We ran r²SCAN + SOC on monoclinic C₁₀H₆N₈ (#14) and found that its valence spin splitting is 0.00 meV, its valence spin splitting coefficient α is 0.00 eV Å, its conduction spin splitting is 0.00 meV and its conduction spin splitting coefficient α is 0.00 eV Å.
When monoclinic C₁₀H₁₂N₄O₃ (#4) is calculated with r²SCAN + SOC, the valence spin splitting is 0.00 meV and the conduction spin splitting is 0.00 meV.
We ran r²SCAN + SOC on rhombohedral intermetallic LaMg₃Bi₃ (#148) and found that its valence spin splitting is 0.00 meV, its valence spin splitting coefficient α is 0.00 eV Å, its conduction spin splitting is 0.00 meV and its conduction spin splitting coefficient α is 0.00 eV Å.
When cubic Cd₄Al₆PoO₁₂ (#217) is calculated with r²SCAN + SOC, the valence spin splitting is 0.00 meV and the conduction spin splitting is 0.00 meV.
We ran r²SCAN + SOC on Li2YReN4 (C2) and found that its valence spin splitting is 10 meV and its conduction spin splitting is 53 meV.
We ran r²SCAN + SOC on monoclinic RbKIn₂Br₄ (rubidium potassium indium bromide) (#10) and found that its valence spin splitting is 0.00 meV, its valence spin splitting coefficient α is 0.00 eV Å, its conduction spin splitting is 0.00 meV and its conduction spin splitting coefficient α is 0.00 eV Å.
We ran r²SCAN + SOC on monoclinic Sr₂ThZrN₄ (strontium thorium zirconium nitride) (#10) and found that its valence spin splitting is 0.00 meV, its valence spin splitting coefficient α is 0.00 eV Å, its conduction spin splitting is 0.00 meV and its conduction spin splitting coefficient α is 0.00 eV Å.
When tetragonal Fr₂CaBr₂Cl₂ (#139) is calculated with r²SCAN + SOC, the valence spin splitting is 0.00 meV, the valence spin splitting coefficient α is 0.00 eV Å, the conduction spin splitting is 0.00 meV and the conduction spin splitting coefficient α is 0.00 eV Å.
We ran r²SCAN + SOC on monoclinic TlInCr₂O₈·2H₂O (#12) and found that its valence spin splitting is 0.00 meV, its valence spin splitting coefficient α is 0.00 eV Å, its conduction spin splitting is 0.00 meV and its conduction spin splitting coefficient α is 0.00 eV Å.
When monoclinic CsNa(ClO₃)₂ (#15) is calculated with r²SCAN + SOC, the valence spin splitting is 0.00 meV, the valence spin splitting coefficient α is 0.00 eV Å, the conduction spin splitting is 0.00 meV and the conduction spin splitting coefficient α is 0.00 eV Å.
We ran r²SCAN + SOC on triclinic C₁₆H₁₆N₄O (#2) and found that its valence spin splitting is 0.00 meV, its valence spin splitting coefficient α is 0.00 eV Å, its conduction spin splitting is 0.00 meV and its conduction spin splitting coefficient α is 0.00 eV Å.
When trigonal Rb₃CaZn₂F₉ (rubidium calcium zinc fluoride) (#164) is calculated with r²SCAN + SOC, the valence spin splitting is 0.00 meV, the valence spin splitting coefficient α is 0.00 eV Å, the conduction spin splitting is 0.00 meV and the conduction spin splitting coefficient α is 0.00 eV Å.